When CaGaIrO₆ (P3̄1c, trigonal) is calculated with r2SCAN, the average phonon wavenumber is 353 cm⁻¹, the first-moment Debye temperature is 677 K, the largest frequency gap in the phonon band structure is 51 cm⁻¹, the E_ZPE is 65.6 meV atom⁻¹ and the heat capacity per unit mass at constant volume and 298 K is 0.432 kJ/(kg K).
We ran r2SCAN on scheelite lutetium niobate and found that its Lu-projected mean phonon frequency is 128 cm⁻¹, its Nb-projected mean phonon frequency is 261 cm⁻¹ and its O-projected mean phonon frequency is 445 cm⁻¹.
When Ca₄As₂Se (Fd3̄m, cubic) is calculated with r2SCAN+rVV10, the Ca-projected mean phonon frequency is 175 cm⁻¹, the As-projected mean phonon frequency is 140 cm⁻¹ and the Se-projected mean phonon frequency is 105 cm⁻¹.
When BaMg₅Si₃ (Cmcm, orthorhombic) is calculated with r2SCAN, the Ba-projected mean phonon frequency is 67 cm⁻¹, the Mg-projected mean phonon frequency is 219 cm⁻¹ and the Si-projected mean phonon frequency is 225 cm⁻¹.
When NbBO4 (I41/amd) is calculated with r2SCAN, the Nb-projected mean phonon frequency is 278 cm⁻¹, the B-projected mean phonon frequency is 797 cm⁻¹ and the O-projected mean phonon frequency is 546 cm⁻¹.
We ran r2SCAN+rVV10 on CuVO4 (Imma) and found that its Cu-projected mean phonon frequency is 273 cm⁻¹, its V-projected mean phonon frequency is 341 cm⁻¹ and its O-projected mean phonon frequency is 460 cm⁻¹.
We ran r2SCAN on Ba₂H₃Br (P3̄m1, trigonal) and found that its Ba-projected mean phonon frequency is 86 cm⁻¹, its H-projected mean phonon frequency is 740 cm⁻¹ and its Br-projected mean phonon frequency is 82 cm⁻¹.
When Pd₂CrO₆ (P1̄, triclinic) is calculated with r2SCAN+rVV10, the average phonon wavenumber is 402 cm⁻¹, the first-moment Debye temperature is 772 K, the largest frequency gap in the phonon band structure is 0 cm⁻¹, the E_ZPE is 74.8 meV atom⁻¹ and the heat capacity per unit mass at constant volume and 298 K is 0.448 kJ/(kg K).
When ScFeGe (P6̄2m, hexagonal) is calculated with r2SCAN, the Sc-projected mean phonon frequency is 202 cm⁻¹, the Fe-projected mean phonon frequency is 184 cm⁻¹ and the Ge-projected mean phonon frequency is 178 cm⁻¹.
We ran r2SCAN+U on DyNi(SO₄)(OH)₃ (Pnma, orthorhombic) and found that its Dy-projected mean phonon frequency is 122 cm⁻¹, its Ni-projected mean phonon frequency is 231 cm⁻¹, its H-projected mean phonon frequency is 1708 cm⁻¹, its S-projected mean phonon frequency is 687 cm⁻¹ and its O-projected mean phonon frequency is 487 cm⁻¹.
We ran r2SCAN+rVV10 on Cs₅Nb₂S₄Cl₉ (Immm, orthorhombic) and found that its Cs-projected mean phonon frequency is 59 cm⁻¹, its Nb-projected mean phonon frequency is 222 cm⁻¹, its S-projected mean phonon frequency is 283 cm⁻¹ and its Cl-projected mean phonon frequency is 158 cm⁻¹.
We ran r2SCAN on monoclinic lithium metatitanate and found that its Li-projected mean phonon frequency is 346 cm⁻¹, its Ti-projected mean phonon frequency is 303 cm⁻¹ and its O-projected mean phonon frequency is 442 cm⁻¹.